DFT results

Sb adatom on Cu(100) | transition-state theory on r2SCAN+rVV10 (remark: this method missed its lab check on barriers) | rate per path of hopping in the easiest direction (25 °C) 4.8 s⁻¹ | rate per path of hopping in the easiest direction (100 °C) 1100 s⁻¹ | rate per path of hopping in the easiest direction (250 °C) 530000 s⁻¹ | rate per path of hopping in the easiest direction (400 °C) 1.6e+07 s⁻¹
a single W adatom on W(110) with Mn in a quarter of its top layer | transition-state theory on RPBE with PBEsol's prefactor (remark: not checked against measurements; the added element's arrangement is assumed) | rate per path of hopping in the easiest direction (25 °C) 2.9e-09 s⁻¹ | rate per path of hopping in the easiest direction (100 °C) 4.5e-05 s⁻¹ | rate per path of hopping in the easiest direction (250 °C) 2.7 s⁻¹ | rate per path of hopping in the easiest direction (400 °C) 1200 s⁻¹